According to r²SCAN+rVV10, ZnGaCN3 in Cc has an E_form of -0.29 eV per atom.
According to DFT (r2SCAN), HoCu2O4 in C2/c has an E_form of -1.94 eV per atom.
According to DFT (r2SCAN), Ta2RhZn in P4/mmm has an E_form of -0.23 eV per atom.
According to DFT (r2SCAN), Mg2RuIn2 in Pn-3m has an E_form of -0.16 eV per atom.
According to DFT (r2SCAN), ThTcCo3 in P-6m2 has an E_form of 0.23 eV per atom.
According to r²SCAN+rVV10, InNbF8 in P-1 has an E_form of -3.13 eV per atom.
According to r²SCAN+rVV10, Bi2WO7 in C2 has an E_form of -1.67 eV per atom.
According to DFT (r2SCAN), ZnTa2O5 in P2_1/c has an E_form of -2.64 eV per atom.
At the DFT (r2SCAN) level, VWN3 in Pmc2_1 shows an E_form of -0.56 eV per atom.
According to DFT (r2SCAN), Mg3MnO4 in R-3m has an E_form of -2.69 eV per atom.
According to r²SCAN+rVV10, YAl3Se6 in P1 has an E_form of -1.28 eV per atom.
According to DFT (r2SCAN), Cr3Mn3In2 in P-4m2 has an E_form of 0.02 eV per atom.